First-principles data

Q: What does DFT (PBEsol) give for TiNi7 in P-6m2 (on the lattice of VNi7)?
A: The total magnetic moment per atom is 0.15 μB per atom.

Q: What does DFT-LDA give for GdInS<sub>2</sub> in R-3m, No. 166?
A: The total magnetic moment per atom is 1.75 μB per atom.

Q: What does DFT (PBEsol) give for Co4CuIn in F-43m (spins parallel)?
A: The total magnetic moment per atom is 1.01 μB per atom.

Task: estimate the r2SCAN+rVV10 result for Co<sub>3</sub>NiAl<sub>4</sub> in P3m1, No. 156.
Answer: total magnetic moment per atom 0.65 μB per atom

Task: estimate the hybrid DFT (HSE06) result for BaLuCuFeO<sub>5</sub> in P4mm, No. 99 (uniaxial [110] strain of +1.5%) (remark: not the ground state).
Answer: total magnetic moment per atom 0.56 μB per atom

Q: What does r2SCAN+D3(BJ)-ATM give for ordered La<sub>2</sub>Zr<sub>1.5</sub>Ti<sub>0.5</sub>BiSb in C2, No. 5?
A: The total magnetic moment per atom is 0.37 μB per atom.

Task: estimate the GAM result for Fe<sub>5</sub>Co<sub>5</sub>PtNi in Imm2, No. 44 (+1% (001) biaxial strain).
Answer: total magnetic moment per atom 2.05 μB per atom

Task: estimate the hybrid DFT (HSE06) result for Hf<sub>3</sub>Pt<sub>2</sub>FeAl<sub>3</sub> in P-62m, No. 189.
Answer: total magnetic moment per atom 0.13 μB per atom

Task: estimate the r2SCAN+rVV10 result for L12 CrPd3 in Pm-3m (+1.6% biaxial strain in the (001) plane).
Answer: total magnetic moment per atom 0.00 μB per atom

Q: What does rev-vdW-DF2 give for VTe<sub>2</sub> in P6<sub>3</sub>mc, No. 186 ((0001) biaxial strain, ε<sub>∥</sub> = +2.25%, ε<sub>⊥</sub> = 0) (remark: doubtful)?
A: The total magnetic moment per atom is 0.31 μB per atom.

Experiment gives FePt3 (disordered, Fm-3m) a saturation moment per atom of 1 μB (disordered by plastic deformation, 24.9 at.% Fe).
Task: estimate the WC result for FePt<sub>3</sub> in P4/mmm, No. 123 (remark: not the ground state).
Answer: total magnetic moment per atom 0.88 μB per atom

Q: What does DFT (r2SCAN) give for V2Pt2Se7Te in P3m1 (spins ferromagnetic)?
A: The total magnetic moment per atom is 0.20 μB per atom.

Task: estimate the PBEsol+SOC result for Co3Cu5 in P4/mmm.
Answer: total magnetic moment per atom 0.59 μB per atom

Task: estimate the DFT (PBEsol) result for Fe<sub>5</sub>Pb in Cmmm, No. 65.
Answer: total magnetic moment per atom 1.97 μB per atom

Q: What does mTASK give for MnCu14Sn in P4/mmm?
A: The total magnetic moment per atom is 0.29 μB per atom.

Q: What does hybrid DFT (HSE06) give for GaAl₃Mn₃YO₁₂ in R-3 (up-up-down magnetic order)?
A: The total magnetic moment per atom is 0.20 μB per atom.

Task: estimate the DFT (PBEsol) result for TiFePtNi in P4mm, No. 99.
Answer: total magnetic moment per atom 0.65 μB per atom

Task: estimate the mBEEF result for Mo4CrMn3 in P4/mmm (remark: doubtful).
Answer: total magnetic moment per atom 0.60 μB per atom

Q: What does DFT (r2SCAN) give for Li<sub>3</sub>RhO<sub>4</sub> in I4/mmm, No. 139?
A: The total magnetic moment per atom is 0.27 μB per atom.

Q: What does DFT (r2SCAN) give for CePd2Al3In5 in Cm (-3% biaxial strain in the (100) plane)?
A: The total magnetic moment per atom is 0.10 μB per atom.

Task: estimate the DFT (PBEsol) result for Tl<sub>2</sub>CuMnCl<sub>6</sub> in C2/m, No. 12 (all spins aligned parallel).
Answer: total magnetic moment per atom 0.40 μB per atom

Q: What does rVV10 give for TaCr<sub>4</sub>Al<sub>3</sub> in P4/mmm, No. 123?
A: The total magnetic moment per atom is 1.04 μB per atom.

Task: estimate the r2SCAN+D3(BJ) result for CoO<sub>2</sub> in R-3m, No. 166.
Answer: total magnetic moment per atom 0.33 μB per atom

Q: What does SOGGA give for Mg<sub>2</sub>CdCo<sub>4</sub>O<sub>7</sub> in R3m, No. 160?
A: The total magnetic moment per atom is 0.85 μB per atom.

Task: estimate the DFT (PBEsol) result for CdFe<sub>2</sub>O<sub>4</sub> in Imma, No. 74 (cell parameters taken from MgFe<sub>2</sub>O<sub>4</sub>).
Answer: total magnetic moment per atom 0.03 μB per atom

Q: What does HSE06+D3(BJ) give for VTeS in P2/m, No. 10 (ferromagnetically ordered)?
A: The total magnetic moment per atom is 0.33 μB per atom.

Q: What does DFT-LDA give for MnGaAl2 in I4/mmm?
A: The total magnetic moment per atom is 0.41 μB per atom.

Task: estimate the DFT-LDA result for VReSe<sub>2</sub>Te<sub>2</sub> in P-6m2, No. 187 (cell parameters taken from MoReSe<sub>2</sub>Te<sub>2</sub>).
Answer: total magnetic moment per atom 0.13 μB per atom

Measurements on MnCo2Ge (Fm-3m) find a saturation moment per atom of 1.27 μB (low temperature compared to Tc, SQUID magnetometry).
Q: What does rVV10 give for MnCo<sub>2</sub>Ge in Fm-3m, No. 225?
A: The total magnetic moment per atom is 1.25 μB per atom.

Task: estimate the rev-vdW-DF2 result for RhSeSO<sub>8</sub> in Cm, No. 8.
Answer: total magnetic moment per atom 0.09 μB per atom

Task: estimate the DFT (r2SCAN) result for CaRuO<sub>4</sub> in I4<sub>1</sub>/amd, No. 141 (-3% (001) biaxial strain).
Answer: total magnetic moment per atom 0.00 μB per atom

Q: What does HISS give for TaCo<sub>3</sub> in Pmmn, No. 59?
A: The total magnetic moment per atom is 1.01 μB per atom.